With r2SCAN+U, we obtain for O$_{12}$V$_{5}$ [P1] an electron effective mass of 4.20 mₑ. With r2SCAN+U+rVV10, we obtain for Cl$_{8}$RbTlV$_{2}$ [R-3] an electron effective mass of 15.00 mₑ. Calculations on Ba$_{2}$CeNiO$_{5}$ [Cmc2$_{1}$] with r2SCAN+U yield an electron effective mass of 33.00 mₑ. With r2SCAN+rVV10, we obtain for Bi3SeCl7 [P3m1] an electron effective mass of 0.56 mₑ. Calculations on C15H9NO3 [P-1] with r2SCAN+rVV10 yield an electron effective mass of 9.90 mₑ. Calculations on BaKO$_{4}$Sb [I4mm] with r²SCAN yield an electron effective mass of 0.56 mₑ. With r²SCAN, we obtain for AtGaO$_{6}$Sr [P-31c] an electron effective mass of 0.71 mₑ. With r2SCAN+U, we obtain for olivine-type CoO$_{4}$P an electron effective mass of 15.00 mₑ. Calculations on TiFeRuSn [F-43m] with r²SCAN yield an electron effective mass of 4.40 mₑ. With r2SCAN+rVV10, we obtain for C22H12Cl2N2O [P-1] an electron effective mass of 5.50 mₑ. Calculations on C$_{7}$H$_{15}$BrN$_{2}$O [P2$_{1}$] with r2SCAN+rVV10 yield an electron effective mass of 3.00 mₑ. With r2SCAN+rVV10, we obtain for CsPuTe$_{3}$Zn [Cmcm] an electron effective mass of 4.50 mₑ. Calculations on Fr2GeF6 [P-3m1] with r²SCAN yield an electron effective mass of 0.46 mₑ. Calculations on Cl$_{6}$NaRb$_{2}$Zr [Fm-3m] with r2SCAN+rVV10 yield an electron effective mass of 2.50 mₑ. Calculations on BrCsO$_{4}$ [I4$_{1}$/amd] with r²SCAN yield an electron effective mass of 0.72 mₑ. With r2SCAN+rVV10, we obtain for BrCd$_{3}$I$_{2}$P [Pm] an electron effective mass of 0.23 mₑ.